DFT results

| compound | symmetry | case | theory | remark | result |
|---|---|---|---|---|---|
| GaSc3 | I4/mmm | - | r2SCAN | - | density of states N(E) averaged over approximately EF ± 0.2 eV 0.774 states/eV per atom; average vF 1.904 10⁵ m/s; structural energy difference relative to the P63/mmc form 46.49 meV per atom |
| Nb2Si2Ti | P4/mbm | biaxial ε∥ = -1.5%, (001) plane | LDA | - | density of states N(E) averaged over approximately EF ± 0.2 eV 0.287 states/eV per atom |
| Ti3Co2Cu2Al | Pmm2 | - | SCAN+rVV10 | - | density of states N(E) averaged over approximately EF ± 0.2 eV 0.716 states/eV per atom; spin polarization near the Fermi level -3.00 %; largest single-site spin moment (m_max) 1.512 μB |
| Fe4MnPt3 | Pmm2 | constrained to the MnFe4Ni3 lattice | HSEsol | doubtful: the cell isn't fully relaxed | density of states N(E) averaged over approximately EF ± 0.2 eV 0.299 states/eV per atom; spin polarization near the Fermi level -34.98 %; largest single-site spin moment (m_max) 3.770 μB |
| S4VW | Cmm2 | constrained to the WMoS4 lattice | rev-vdW-DF2 | - | density of states N(E) averaged over approximately EF ± 0.2 eV 0.516 states/eV per atom |
| CuZrP2 | P4/nmm | at 3 GPa | mBEEF | - | density of states N(E) averaged over approximately EF ± 0.2 eV 0.303 states/eV per atom |
| Mo2NbSe4Te2 | P-6m2 | uniaxially strained by +1.6% along [11-20] | TM | - | density of states N(E) averaged over approximately EF ± 0.2 eV 0.418 states/eV per atom; spin polarization near the Fermi level 0.75 %; largest single-site spin moment (m_max) 0.197 μB |
| NbCr4Mo2 | R-3m | - | LAK | - | density of states N(E) averaged over approximately EF ± 0.2 eV 0.556 states/eV per atom |
| TiMoS3Se | R3m | - | optB88-vdW | - | density of states N(E) averaged over approximately EF ± 0.2 eV 0.395 states/eV per atom |
| Rb2AgF5 | P4/mmm | -1.5% uniaxial strain along [100] | v2-sregTM | - | density of states N(E) averaged over approximately EF ± 0.2 eV 0.626 states/eV per atom |
| Co3Sn2Ti2 | R3m | - | PBEsol | - | density of states N(E) averaged over approximately EF ± 0.2 eV 0.623 states/eV per atom; spin polarization near the Fermi level 91.72 %; largest single-site spin moment (m_max) 0.641 μB |
| MnB4 (manganese tetraboride) | Pnnm | uniaxially strained by -0.75% along [001] | v2-sregTM | - | density of states N(E) averaged over approximately EF ± 0.2 eV 0.140 states/eV per atom; spin polarization near the Fermi level -23.95 %; largest single-site spin moment (m_max) 0.613 μB |
| Ba2RuFeO6 | Fm-3m | +1.5% uniaxial strain along [111], other dimensions held | PBEsol | - | density of states N(E) averaged over approximately EF ± 0.2 eV 0.691 states/eV per atom; spin polarization near the Fermi level 59.82 %; largest single-site spin moment (m_max) 3.754 μB; E_strained − E_unstrained -2.978 meV per atom; uniaxial stress (tension positive) 3.360 GPa |
| NiSbSe4 | C2/m | pressure: 0.5 GPa | rVV10 | - | density of states N(E) averaged over approximately EF ± 0.2 eV 0.604 states/eV per atom |
| Al8W | I4/mmm | - | PBEsol | - | density of states N(E) averaged over approximately EF ± 0.2 eV 0.490 states/eV per atom |
| SeSiZn | P3m1 | - | OFR2 | - | density of states N(E) averaged over approximately EF ± 0.2 eV 0.311 states/eV per atom; average vF 8.660 10⁵ m/s |